First-principles data

Q: What does r2SCAN give for the (11-20) facet of YCo$_{3}$Ni$_{2}$ (space group P6/mmm)?
A: The surface formation energy is 2.0 J/m².

Task: estimate the r2SCAN result for CeIrAl4Si2 (space group P4/mmm) (remark: the magnetic order is undecided).
Answer: magnetic moment per atom 0.0 μB per atom

Task: estimate the HSE06 result for CsNiFeF$_{6}$ (space group Imma) (remark: without scattering by spins).
Answer: a-axis lattice thermal conductivity at 300 K (BTE, HSE06) 1.32 W/m-K, κ$_{lat}$ along the b axis at 300 K from the phonon Boltzmann equation in HSE06 1.54 W/m-K, lattice thermal cond. κ$_{latt}$ ∥ c (T = 300 K, HSE06, Boltzmann eq.) 1.35 W/m-K, HSE06-BTE average κ$_{lat}$ at 300 K with no isotope scattering 1.40 W/m-K and lattice thermal conductivity along the most conductive direction at 300 K from the Boltzmann transport equation with HSE06 1.54 W/m-K

Q: What does r2SCAN give for the (20-1) surface of Pt3Si4 (space group C2/m)?
A: The vacuum work function is 4.9 eV.

Q: What does r2SCAN give for Na$_{2}$Zn$_{16}$Al (space group R3m)?
A: The mean screening shift of the Al 2p3/2 core level is -0.15 eV.

Task: estimate the harmonic phonons (r²SCAN+U, with PBEsol+U's Born charges) result for Mn$_{3}$Cr(PO$_{4}$)$_{4}$ (space group P1).
Answer: lowest ω$_{opt}$(Γ) (r2SCAN+U, < 0 if imaginary) 78 cm⁻¹, highest Γ-point phonon frequency without LO-TO splitting (r2SCAN+U) 1200 cm⁻¹, minimum phonon frequency over cell-doubling q-points calculated with r2SCAN+U (negative values indicate imaginary modes) 55 cm⁻¹, imaginary soft-mode frequency from r2SCAN with a Hubbard U correction (most negative value, 0 if none) 0 cm⁻¹, maximum phonon frequency ω$_{max}$ calculated with r²SCAN+U 1207 cm⁻¹ and centroid of the r2SCAN+U phonon DOS 500 cm⁻¹

Q: What does r2SCAN give for the (110) facet of Y$_{2}$Ag$_{3}$ (space group I4/mmm)?
A: The vacuum work function is 3.5 eV.

Q: What does PBEsol give for Hf2Pd2In (space group P4/mbm)?
A: The V/N is 19 Å³ per atom.